a photodiode's simulation (drift-diffusion, with G0W0's gap and AMSET on r²SCAN's bands) run on Dy3GaO6 [Cmc21], wavelength: 213, thickness: 1200, diameter: 40, bias: 3, gap: G0W0, bands: semilocal (remark: for evenly absorbed light, since the calculation absorbs none) finished: photodiode 3 dB bandwidth = 2.53 GHz, saturation photocurrent density = 1162.9 A/cm²
a photodiode's simulation (drift-diffusion, with HSE06's gap and carriers and r²SCAN+rVV10's spectrum) run on Mo2Te3Se [No. 156] finished: photodiode 3 dB bandwidth = 12.56 GHz, bandwidth × quantum efficiency = 12.51 GHz, saturation photocurrent density = 1010.7 A/cm², QE (λ = 850 nm) = 100 %
a photodiode's simulation (drift-diffusion, with HSE06's gap and carriers and r²SCAN's spectrum) run on chalcopyrite magnesium germanium arsenide (remark: for evenly absorbed light, since the calculation absorbs none) finished: photodiode 3 dB bandwidth = 78.20 GHz, saturation photocurrent density = 27473.8 A/cm²
a photodiode's simulation (drift-diffusion, with HSE06's gap and carriers and r²SCAN+rVV10's spectrum) run on Ba2Ag2ThSe5 [No. 12] (remark: for evenly absorbed light, since the calculation absorbs none) finished: photodiode 3 dB bandwidth = 1.904 GHz, saturation photocurrent density = 526.8 A/cm²
a photodiode's simulation (drift-diffusion, with HSE06's gap and AMSET on r²SCAN's bands) run on perovskite sodium antimonate finished: photodiode 3 dB bandwidth = 8.70 GHz, bandwidth × quantum efficiency = 8.70 GHz, saturation photocurrent density = 858.8 A/cm², QE (λ = 193 nm) = 100 %
a photodiode's simulation (drift-diffusion, with HSE06's gap and AMSET on r²SCAN's bands) run on stannite-type Cu2ZnSiTe4 finished: photodiode 3 dB bandwidth = 42.24 GHz, bandwidth × quantum efficiency = 42.24 GHz, saturation photocurrent density = 3079.1 A/cm²
a photodiode's simulation (drift-diffusion, with HSE06's gap and AMSET on r²SCAN's bands) run on SnSe2 (tin(IV) selenide) [No. 14] finished: photodiode 3 dB bandwidth = 3.59 GHz, bandwidth × quantum efficiency = 3.59 GHz, saturation photocurrent density = 149.2 A/cm², QE (λ = 355 nm) = 100 %
a photodiode's simulation (drift-diffusion, with HSE06's gap and carriers and r²SCAN+rVV10's spectrum) run on Ba2S3 [No. 109] (remark: for evenly absorbed light, since the calculation absorbs none) finished: photodiode 3 dB bandwidth = 2.83 GHz, saturation photocurrent density = 1637.1 A/cm²
a photodiode's simulation (drift-diffusion, with HSE06's gap and AMSET on r²SCAN's bands) run on Mg2Te3O8 [No. 15] finished: photodiode 3 dB bandwidth = 1.42 GHz, bandwidth × quantum efficiency = 1.42 GHz, saturation photocurrent density = 239.6 A/cm², QE (λ = 193 nm) = 100 %
a photodiode's simulation (drift-diffusion, with HSE06's gap and AMSET on r²SCAN's bands) run on Cd3CrO6 [No. 2] finished: photodiode 3 dB bandwidth = 0.15 GHz, bandwidth × quantum efficiency = 0.15 GHz, saturation photocurrent density = 10.2 A/cm², QE (λ = 355 nm) = 100 %
a photodiode's simulation (drift-diffusion, with HSE06's gap and AMSET on r²SCAN's bands) run on Ag2MgGeTe4 [No. 121] finished: photodiode 3 dB bandwidth = 24.59 GHz, bandwidth × quantum efficiency = 24.59 GHz, saturation photocurrent density = 1451.6 A/cm², QE (λ = 780 nm) = 100 %
a photodiode's simulation (drift-diffusion, with HSE06's gap and AMSET on r²SCAN's bands) run on As16S17 [No. 1], wavelength: 355, thickness: 2000, diameter: 50, bias: 3, gap: HSE06, bands: semilocal (remark: without piezoelectric scattering) finished: photodiode 3 dB bandwidth = 0.84 GHz, bandwidth × quantum efficiency = 0.84 GHz, saturation photocurrent density = 26.4 A/cm²